DFT results

With PBEsol, we obtain for the NiFeB₂(010) surface (#11) (film 9.0 angstroms in thickness) a net magnetic moment μ of 0.09 μB/atom.
With HSE06, we obtain for MnSeF (#156) a net magnetic moment μ of 1.33 μB/atom.
Calculations on the Al₂CuCo₂(110) surface (#139) (film 4.0 angstroms in thickness) with r2SCAN yield a net magnetic moment μ of 0.70 μB/atom.
With HSE06, we obtain for the Pt₅Co₃(110) surface (#123) (film 3.8 angstroms in thickness) (remark: doubtful: the cells may be in different spin or electronic states, so their differences needn't come from the stated change) a net magnetic moment μ of 1.16 μB/atom.
Calculations on a sheet of VPt3S4Se4 (Pm) (1 layer) with r2SCAN+D3(BJ) yield a net magnetic moment μ of 0.08 μB/atom.
With BEEF-vdW, we obtain for the CoMnCrSi(110) surface (#216) (film 7.9 angstroms in thickness) (remark: doubtful) a net magnetic moment μ of 0.42 μB/atom.
With PBEsol, we obtain for the Al₃NiCoIr(010) surface (#38) (film 4.1 angstroms in thickness) a net magnetic moment μ of 0.00 μB/atom.
Calculations on the Cr₂FeSe₄(110) surface (#12) (film 13.6 angstroms in thickness) with HSE06 yield a net magnetic moment μ of 1.43 μB/atom.
Calculations on MnAuCuAl (F-43m) with LDA yield a net magnetic moment μ of 0.90 μB/atom.
Calculations on AlNdH₆ (#166) with PBEsol+SOC yield a net magnetic moment μ of 0.37 μB/atom.
With PBEsol, we obtain for a (100) film of Pd₂La₂Mg₃ (thickness t ≈ 14 Å (ordered-cell indices), Ce substitution at the outermost La sites) a net magnetic moment μ of 0.15 μB/atom.
With WC, we obtain for a (001) film of CoTi₂ (~10 Å thick ({100} of the parent cubic lattice), outermost Ti replaced by V) a net magnetic moment μ of 0.00 μB/atom.
With SCAN, we obtain for NiInO₃ (#161) a net magnetic moment μ of 0.20 μB/atom.
With rev-vdW-DF2, we obtain for Np₂O₂IBr (#74) a net magnetic moment μ of 1.33 μB/atom.
With TM, we obtain for InVO₃ (#161) a net magnetic moment μ of 0.40 μB/atom.
Calculations on PdCo₄ (#166) with r2SCAN yield a net magnetic moment μ of 1.55 μB/atom.
With HSE06+D3(BJ), we obtain for TiHfBr₅I (#8) a net magnetic moment μ of 0.25 μB/atom.
With PBEsol, we obtain for L10 NiPt (P4/mmm) a net magnetic moment μ of 0.51 μB/atom. Experiment gives NiPt (disordered, Fm-3m) a saturation moment per atom of 0.25 μB (disordered, vibrating sample magnetometer).
With r2SCAN, we obtain for RuCs₂Cl₄Br₂ (#139) a net magnetic moment μ of 0.22 μB/atom.
With PBEsol, we obtain for the (001) surface of Ti2IrO5 (C2/m) (9.7 Å film) a net magnetic moment μ of 0.12 μB/atom.
With HSE06, we obtain for Co₂LaSiP (#107) a net magnetic moment μ of 0.36 μB/atom.
With LDA, we obtain for the (001) surface of Mn2Ge (I4/mmm) (6.1 Å film) a net magnetic moment μ of 1.03 μB/atom.
Calculations on GeCr₂VSe₄S₂ (#1) with PBEsol yield a net magnetic moment μ of 0.73 μB/atom.
With r2SCAN, we obtain for a sheet of CrSCl (#59) (N = 2 layers) a net magnetic moment μ of 1.00 μB/atom.
Calculations on the PtCoSr₂O₆(100) surface (#87) (film 7.9 angstroms in thickness) with LDA yield a net magnetic moment μ of 0.32 μB/atom.
Calculations on NiCa₂O₄ (#227) with N12 yield a net magnetic moment μ of 0.57 μB/atom.
Calculations on Ni₈PtFeMn₂ (#8) with HSE06 yield a net magnetic moment μ of 1.43 μB/atom.
Calculations on the (11-20) surface of MgCrF6 (P312) (7.2 Å film) with HSE06 yield a net magnetic moment μ of 0.25 μB/atom.
With r2SCAN+D3(BJ)-ATM, we obtain for OsFrF₆ (#148) a net magnetic moment μ of 0.38 μB/atom.
Calculations on a (010) film of Cu₂Ba₃O₅ (thickness t ≈ 8 Å (ordered-cell indices), Sr substitution at the outermost Ba sites) with HSE06 yield a net magnetic moment μ of 0.10 μB/atom.
Calculations on the Co₃Fe₂Ge(101̄0) surface (#164) (film 13.8 angstroms in thickness) with PBEsol yield a net magnetic moment μ of 1.61 μB/atom.
Calculations on the Cu₆Ni₅Rh(001) surface (#10) (film 18.4 angstroms in thickness) with r2SCAN yield a net magnetic moment μ of 0.27 μB/atom.